Calculated properties

Compound & Space group & Case & Functional & Remark & Result \\
\hline
amorphous multicomponent oxide with In, Ga and Zn cations in a mole ratio of 5:1:6 & - & Zn atom (neighbours O at 1.95, 1.98 and 2.08 Å; nearest metal Zn at 2.77 Å; 1.77 Å from the defect) with the most spin in its sphere at an O vacancy (charge +1; the missing O was bonded to 1 In, 1 Ga and 2 Zn; nearest metals Zn at 1.8 Å, Zn at 1.8 Å, In at 2.6 Å, Ga at 2.9 Å and Zn at 3.5 Å) & HSE06 on r2SCAN geometries & a learned potential made the glass; it may ionize in a larger cell; this form is never the stable one in HSE06 & s-orbital spin population in the atom's PAW sphere 0.061 electrons; p contribution to the atom's net spin in its projector augmented-wave (PAW) sphere 0.050 electrons; n$_d$↑ − n$_d$↓ in the atom's PAW sphere 0.005 electrons \\
a-HfO$_2$ & - & reaction Hf-O + CH3OH → Hf-OCH3 + H-O of one molecule with one Hf-O bond, one bond selected for low product energy, r = 2.25 Å, CN(attacked Hf) = 6 O, CN(leaving O) = 3 Hf, angles to the bond at the leaving atom 106° and 140° & r2SCAN+rVV10 & this method missed its lab check on reaction energies; a learned potential made the glass; other bonds change too; the search is unsure in glasses with a metal; the molecule splits at another bond first; the attacked bond doesn't fully break & reaction energy relative to the gas-phase molecule and the pristine glass (negative = exothermic) -0.35 eV \\
Ga in place of one Si atom 6.1 Å below the Si-terminated CoSi2(111) surface & - & - & RPBE on rescaled rev-vdW-DF2 geometries & the same calculation in rev-vdW-DF2 missed its lab check on pure metals; the thin clean slab is slightly more stable with its upper planes slid & Ga-on-Si defect formation energy E$_f$ (chemical potentials: gas-phase GaH$_3$ − 3/2 H$_2$ for Ga, elemental solid for Si) -0.49 eV \\
non-crystalline InGaZnO$_4$ formed by cooling at 3 kelvin per picosecond & - & O atom (neighbours Ga at 1.82 Å (which has 3 O), Ga at 1.85 Å (4 O), In at 2.35 Å (5 O); 2.39 Å from the defect) at an O vacancy holding one H (charge 0; as H on metal; the missing O was bonded to 2 In, 1 Ga and 1 Zn; nearest metals Zn at 1.9 Å, Ga at 1.9 Å, In at 2.0 Å, In at 2.4 Å and Zn at 3.2 Å) & LAK on r2SCAN geometries & not checked against measurements; a learned potential made the glass; it may ionize in a larger cell; this form is never the stable one in HSE06 & oxygen-17 isotropic hyperfine coupling (HFC) -28.5 MHz; smallest-magnitude ¹⁷O A-tensor principal component -18.4 MHz; ¹⁷O hyperfine principal value (intermediate in magnitude) -18.6 MHz; principal ¹⁷O HFCC (largest in magnitude) -48.4 MHz \\
Ir & Fm-3m & In on Ir's site at the intrinsic stacking fault on (111) & r2SCAN & not checked against measurements & segregation energy at the site closest to the fault plane (negative = bound) -0.320 eV \\
single Mo adatom at a close-packed step on vicinal Rh(100) & - & - & RPBE & the same calculation in r2SCAN+rVV10 missed its lab check on barriers & activation energy for adatom hopping on the upper terrace 1.253 eV; migration barrier along the step bottom, by hopping 0.925 eV; energy barrier for an adatom at the upper step edge to hop down to the lower terrace 1.674 eV; ESB for a descending hop (descent transition state relative to terrace transition state) 0.738 eV; E$_{ex}$ for descent of the step (from the upper edge) 0.449 eV; Ehrlich–Schwoebel barrier for exchange (step-descent saddle energy minus terrace saddle energy) -0.487 eV \\
cubic molybdenum & Im$\bar{3}$m, #229 & freestanding NW (wire axis ∥ [100], D = 1.01 nm), 16-atom repeat unit, axial transport at 300 K, atomic-sphere projection & r2SCAN & - & fraction of the ballistic conductance carried by undercoordinated atoms 85.0 % \\
transfer of one hydrogen atom from adsorbed CH$_3$NH$_2$ to the Mo/N-terminated β-Mo$_2$N(001) surface to leave adsorbed CH$_3$NH & - & - & harmonic transition-state theory on RPBE//rev-vdW-DF2 & - & lg(k$_{fwd}$/s⁻¹) at 200 °C 2.2; lg(k$_{fwd}$/s⁻¹) at 300 °C 4.1; lg(k$_{fwd}$/s⁻¹) at 400 °C 5.4; log10 of the reverse reaction rate per site in s⁻¹ at unit coverages and 300 °C 2.8; log10 of the fraction of gas-phase collisions with the surface that lead to reaction at 300 °C -6.9 \\
α-quartz silica & P3$_2$21, #154 & $\mathrm{Fe_{Si}}$, charge -2, spin 2, about C2 symmetry, nucleus: O with 1 Si at 1.56 Å and 1 Fe at 1.95 Å, 1.95 Å from the atom with the most spin, mean of 2 alike & PBEsol on HSE06 geometries & - & ¹⁷O hyperfine coupling (A$_{xx}$ + A$_{yy}$ + A$_{zz}$)/3 -9.25 MHz; A$_{dip}$(¹⁷O) (A∥ = A$_{iso}$ + 2A_dip) -1.50 MHz; ¹⁷O C$_Q$ -2.43 MHz; Voronoi spin population of the atom 0.092 electrons \\
the reaction CH2C(C)CH* → CH2CC* + CH* on Ru(0001) precovered with 3.9 O per nm² & - & 1.02 nm² cell & rev-vdW-DF2 & this method missed its lab check on clean surfaces' barriers & forward barrier E$_a$,fwd, referenced to the adsorbed reactant 0.83 eV; reverse barrier referenced to the products adsorbed separately 1.10 eV; coverage-induced shift of the transition-state energy from its clean-surface value, both relative to the gas phase 0.77 eV \\
zinc-blende SiGe & F-43m & interstitial W, an ordered alloy, net spin 1 μB at charge +1 and 0 μB at charge 0 & HSE06 & - & ε(0/1+) − E$_v$ 0.30 eV; E$_c$ − ε(0/1+) 0.79 eV \\
Al_Ga + H near the interface of amorphous HfO$_2$ on amorphous InGa$_3$Zn$_2$O$_8$ & - & depth in a-InGa$_3$Zn$_2$O$_8$ = 1.1 Å, relative to interface 1 & r2SCAN & one site in one model; shallow levels aren't counted & stable charge state across the a-InGa$_3$Zn$_2$O$_8$ band gap 1 e \\
Cl occupying the oxygen site in a-Ga$_2$O$_3$ & - & O site, d(Ga–O) = 1.79, 1.86, 1.98 Å in the defect-free cell & r2SCAN & a learned potential made the glass; not checked against measurements; one site in one model; the ion has left its site, so it's more like an interstitial near a neutral vacancy; includes a lasting rearrangement of the glass & E$_c$ − ε(1-/1+) 0.11 eV \\
cubic copper & Fm$\bar{3}$m, #225 & selenium at a substitutional copper site at the extrinsic stacking fault on the (111) plane & r2SCAN & this method missed its lab check & change in fault energy per 1% of sites, estimated for a dilute random solid solution -14.6 mJ/m² \\
gas-phase oxidative addition Rh(C2H4)(acac) + HCl → RhH(C2H4)(acac)Cl & - & acac: acetylacetonate & PW6B95-D3(BJ)//ωB97X-D3(BJ) & the same calculation in ωB97M-V missed its lab check on transition metals' reaction enthalpies; a species has a lower, rearranged form & 298 K reaction enthalpy -111.9 kJ mol⁻¹ \\
MnO + F channel of gas-phase MnOF dissociation & - & - & B2GP-PLYP-D3(BJ)//ωB97X-D3(BJ) & not checked against measurements & BDE(0 K) 5.07 eV \\